Computed values

r2SCAN+rVV10 gives Al2 Si1 Te1(110) (I4̄2d, No. 122) a surface energy γ of 0.8 J/m^2. DFT-r2SCAN gives the (110) surface of Co4Pd12S7 (I-43m) a surface energy γ of 0.6 J/m^2. DFT-r2SCAN predicts that the (101) surface of scheelite-type CaMoO4 (I41/a) has a surface energy γ of 0.7 J/m^2. DFT-r2SCAN predicts that B1 H1 O2(103) (P2₁2₁2₁, No. 19) has a surface energy γ of 0.4 J/m^2. DFT-r2SCAN gives monoclinic MoO₂(011) a surface energy γ of 1.6 J/m^2. DFT-r2SCAN gives the (211) surface of FeIr3 (Pm-3m) a surface energy γ of 2.7 J/m^2. DFT-r2SCAN predicts that Al11 Ni12 Si1(101) (P4/mmm, No. 123) (treated as non-magnetic) has a surface energy γ of 2.0 J/m^2. DFT-r2SCAN predicts that the (112) surface of Co5AlSi2 (P4/mmm) has a surface energy γ of 2.0 J/m^2. DFT-r2SCAN gives In1 Rh2 V1(211) (Fm3̄m, No. 225) a surface energy γ of 1.8 J/m^2. DFT-r2SCAN predicts that Fe1 Mn1 Mo1(211) (P4₁22, No. 91) has a surface energy γ of 2.4 J/m^2. DFT-r2SCAN predicts that the (110) surface of Li2RuNbO6 (P2/c) has a surface energy γ of 0.8 J/m^2. DFT-r2SCAN gives Al1 Mn3(0001) (P6₃/mmc, No. 194) a surface energy γ of 1.6 J/m^2. r2SCAN+rVV10 gives B2 Be1 C3 Mg2(100) (Amm2, No. 38) a surface energy γ of 1.6 J/m^2. DFT-r2SCAN predicts that the (010) surface of LaMoN3 (Pna21) has a surface energy γ of 1.0 J/m^2. DFT-r2SCAN gives C1 Ca1 N2 Zr2(011̄2) (P3̄m1, No. 164) a surface energy γ of 1.2 J/m^2. DFT-r2SCAN predicts that the (107) surface of MnFeCo2Al3 (I4mm) has a surface energy γ of 2.2 J/m^2. DFT-r2SCAN gives the (113) surface of Na7VO6 (P42/nnm) a surface energy γ of 0.4 J/m^2. DFT (LDA) gives Bi12 Fe1 Rh3(43̄1̄1) (R3̄, No. 148) (treated as non-magnetic) a surface energy γ of 0.9 J/m^2. DFT-r2SCAN predicts that Al1 Li1 O8 Se2(001) (P4̄, No. 81) has a surface energy γ of 0.4 J/m^2. DFT-r2SCAN gives Ni7 Sn7 Ta6(101̄0) (R3, No. 146) (treated as non-magnetic) a surface energy γ of 1.9 J/m^2. DFT-r2SCAN gives O4 Th1 V1(310) (I4₁/amd, No. 141) a surface energy γ of 0.9 J/m^2. r2SCAN+rVV10 predicts that Bi1 F2 Mo1 N1 Ni2 O4(311̄) (Cm, No. 8) has a surface energy γ of 0.9 J/m^2. r2SCAN+rVV10 predicts that Ca2 S4 Sn1(100) (Fd3̄m, No. 227) (remark: perhaps lowered by a distortion) has a surface energy γ of 0.7 J/m^2. DFT-r2SCAN gives Au2 Pd1 V2(110) (Immm, No. 71) a surface energy γ of 1.3 J/m^2.